DFT results

DFT-PBEsol predicts that Y4CoNi2Ga (Pmm2) has an electronic density of states near the Fermi level (within about 0.4 eV) of 0.871 states/eV per atom and an alloy formation enthalpy from the Pmm2 parent compounds Y$_{4}$Co$_{3}$Ga and Y$_{4}$Ni$_{3}$Ga of 6.482 meV atom⁻¹.
DFT-PBEsol gives Cu substituting for Ni in Sc3Ni2Ga (P4/mmm) (1 in 8) an electronic density of states near the Fermi level (within about 0.4 eV) of 0.660 states/eV per atom.
MS0 gives B2 RuAl (Pm-3m) an electronic density of states near the Fermi level (within about 0.4 eV) of 0.734 states/eV per atom.
DFT-r2SCAN gives palladium-site platinum (site 1 of 3) in Ca$_{6}$Pd$_{5}$ (#12) (on 1 of 15 sublattice sites) an electronic density of states near the Fermi level (within about 0.4 eV) of 0.357 states/eV per atom.
BEEF-vdW gives Al$_{6}$CoNi$_{4}$Rh (#25) an electronic density of states near the Fermi level (within about 0.4 eV) of 0.494 states/eV per atom, a degree of spin polarisation around E$_{F}$ of -3.01 % and a maximum site-projected spin moment of 0.563 Bohr magnetons.
DFT-r2SCAN predicts that Hf$_{2}$Ir$_{2}$La (#139) has an electronic density of states near the Fermi level (within about 0.4 eV) of 0.774 states/eV per atom.
DFT-r2SCAN gives HfN$_{6}$NbZr$_{4}$ (#156) an electronic density of states near the Fermi level (within about 0.4 eV) of 0.333 states/eV per atom.
DFT-PBEsol gives germanium-site indium in Co$_{7}$Ge$_{6}$Ti$_{4}$ (#229) (on 1 of 12 sublattice sites) an electronic density of states near the Fermi level (within about 0.4 eV) of 0.737 states/eV per atom.
DFT-HSE06 predicts that sulfur-site tellurium in In$_{2}$NbS$_{6}$Ta$_{2}$ (#5) (on 1 of 18 sublattice sites) has an electronic density of states near the Fermi level (within about 0.4 eV) of 0.218 states/eV per atom.
DFT-r2SCAN predicts that rhodium-site iridium (12-fold site) in LaRh$_{6}$Sn$_{4}$ (#187) (on 1 of 18 sublattice sites) has an electronic density of states near the Fermi level (within about 0.4 eV) of 0.459 states/eV per atom.
DFT-PBEsol gives titanium-site magnesium (next to 6 Pt, 4 Ti and 2 Zn) in Pt$_{2}$Ti$_{3}$Zn (#51) (on 1 of 12 sublattice sites) an electronic density of states near the Fermi level (within about 0.4 eV) of 0.915 states/eV per atom, a net spin magnetization integrated over the cell of 0.000 Bohr magnetons and a maximum site-projected spin moment of 0.000 Bohr magnetons.
DFT (LDA) gives ordered Ta$_{0.5}$Nb$_{0.5}$As$_{0.125}$P$_{0.875}$ (#8) an electronic density of states near the Fermi level (within about 0.4 eV) of 0.224 states/eV per atom.